Calculated properties

KCrAs2O7 [No. 5] by SevenNet-0 (machine-learned potential) -> lowest q = 0 optical phonon frequency ν_opt (minus sign if imaginary) 30.30 cm-1
InBNP [R3m] by PBEsol -> lowest q = 0 optical phonon frequency ν_opt (minus sign if imaginary) 140.1 cm-1
InAlSb2 [No. 115], uniaxial [001] strain of +2.4%, laterally clamped by PBE+D4 -> lowest q = 0 optical phonon frequency ν_opt (minus sign if imaginary) 47.80 cm-1
Ta3CrC2 [P63/mmc] by MACE-MPA-0 (machine-learned potential) -> lowest q = 0 optical phonon frequency ν_opt (minus sign if imaginary) 36.02 cm-1
Mn2HgSn [Pmmm] by PET-OMat-S (machine-learned potential) (remark: not the ground state) -> lowest q = 0 optical phonon frequency ν_opt (minus sign if imaginary) 49.48 cm-1
In3GaP4 [No. 115] by GFN1-xTB (tight binding) -> lowest q = 0 optical phonon frequency ν_opt (minus sign if imaginary) 52.12 cm-1
GaIn2PAs2 [No. 156] by PET-OMAD-S (machine-learned potential) -> lowest q = 0 optical phonon frequency ν_opt (minus sign if imaginary) 40.32 cm-1
FeCoPt2 [No. 216] by EAM (force field) -> lowest q = 0 optical phonon frequency ν_opt (minus sign if imaginary) 145.9 cm-1